Computed values

When boron incorporated on the carbon sublattice (BC) in rhombohedral TiNbC2 (No. 166) (substituted fraction x = 1/14) is calculated with r2SCAN meta-GGA, the mean density of states in a window of roughly ±0.4 eV centred on EF is 0.297 states/eV per atom.

We ran r2SCAN meta-GGA on Ga substituting for Li in LiFeAs (P4/nmm) (25% Ga) and found that its mean density of states in a window of roughly ±0.4 eV centred on EF is 0.587 states/eV per atom, its spin polarization P close to the Fermi level is -23.47 %, its total spin moment per cell is 8.332 Bohr magnetons and its highest spin moment of any atom is 2.165 Bohr magnetons.

When a neutral Li-on-Hg antisite in CsCl-type LiHg (Pm-3m) (32-atom cell) is calculated with DFT-LDA, the mean density of states in a window of roughly ±0.4 eV centred on EF is 0.321 states/eV per atom.

When CoRh3Ag2Cu2 (P1) is calculated with DFT-LDA, the mean density of states in a window of roughly ±0.4 eV centred on EF is 1.102 states/eV per atom, the spin polarization P close to the Fermi level is -18.17 % and the highest spin moment of any atom is 1.561 Bohr magnetons.